First-principles data

We ran MACE-MPA-0 (machine-learned potential) on RuLaSbO6 (P312) and found that its lowest zone-centre optic mode frequency (negative when imaginary) is 102.7 cm^-1.
We ran PBEsol on Ti5NbC6 (C2/m) and found that its lowest zone-centre optic mode frequency (negative when imaginary) is 233.1 cm^-1.
We ran PBEsol on AlZn4Sc5 (P4/mmm) and found that its lowest zone-centre optic mode frequency (negative when imaginary) is 75.27 cm^-1.
When CoKRb2H6 (Fm-3m) is calculated with PET-OMat-S+D3(BJ) (machine-learned potential), the lowest zone-centre optic mode frequency (negative when imaginary) is 85.30 cm^-1.
When GaTi3O (Cmcm) is calculated with PBEsol, the lowest zone-centre optic mode frequency (negative when imaginary) is 131.9 cm^-1.
When Fe5Si (P-3m1) is calculated with PBEsol, the lowest zone-centre optic mode frequency (negative when imaginary) is 201.1 cm^-1.
We ran MACE-MPA-0 (machine-learned potential) on Zr6ZnSb2 (P-62m) and found that its lowest zone-centre optic mode frequency (negative when imaginary) is 74.14 cm^-1.
When Ir2Ta (Cmmm) is calculated with PBEsol, the lowest zone-centre optic mode frequency (negative when imaginary) is 75.86 cm^-1.
We ran PBEsol on VSi2O6 (C2/c) and found that its lowest zone-centre optic mode frequency (negative when imaginary) is 97.30 cm^-1.
We ran PET-OMat-S+D3(BJ) (machine-learned potential) on VMg2I6 (P-31m) and found that its lowest zone-centre optic mode frequency (negative when imaginary) is 59.25 cm^-1.
When IrRu5 (P-62m) is calculated with PET-OMat-S (machine-learned potential), the lowest zone-centre optic mode frequency (negative when imaginary) is 159.8 cm^-1.
We ran PET-MAD-S 1.6 (machine-learned potential) on Cd4HgS4Te (Cm) and found that its lowest zone-centre optic mode frequency (negative when imaginary) is 20.06 cm^-1.
When Sn7Ti10 (P-31m) is calculated with PET-OMAD-S (machine-learned potential), the lowest zone-centre optic mode frequency (negative when imaginary) is 69.85 cm^-1.
When Cu2Ag3 (P4/mmm) is calculated with EAM (force field), the lowest zone-centre optic mode frequency (negative when imaginary) is 39.44 cm^-1.
We ran PBEsol on Co3Fe2Mn (P4/mmm) and found that its lowest zone-centre optic mode frequency (negative when imaginary) is 154.9 cm^-1.
When Cd3MgSeTe3 (P3m1) is calculated with PBEsol, the lowest zone-centre optic mode frequency (negative when imaginary) is 23.92 cm^-1.
We ran PBEsol on AlMo2C (R3m) and found that its lowest zone-centre optic mode frequency (negative when imaginary) is 175.6 cm^-1.
We ran PBEsol on GaCuPt4 (C2/m) and found that its lowest zone-centre optic mode frequency (negative when imaginary) is 68.04 cm^-1.
When NbHf3CN2 (I4mm) is calculated with MACE-MPA-0 (machine-learned potential), the lowest zone-centre optic mode frequency (negative when imaginary) is 110.7 cm^-1.
When V2CoNi2Si4 (I4mm) is calculated with PBEsol, the lowest zone-centre optic mode frequency (negative when imaginary) is 125.0 cm^-1.
When CoPd4Ni3 (P3m1) is calculated with EAM (force field), the lowest zone-centre optic mode frequency (negative when imaginary) is 37.97 cm^-1.
When Ti3SiO (Cmcm) is calculated with PBEsol, the lowest zone-centre optic mode frequency (negative when imaginary) is 171.2 cm^-1.
When BaOsF6 (R-3) is calculated with SevenNet-l3i5+D3(BJ) (machine-learned potential), the lowest zone-centre optic mode frequency (negative when imaginary) is 79.13 cm^-1.
When TlCuBiCl6 (C2) is calculated with PET-OMat-S (machine-learned potential), the lowest zone-centre optic mode frequency (negative when imaginary) is 29.29 cm^-1.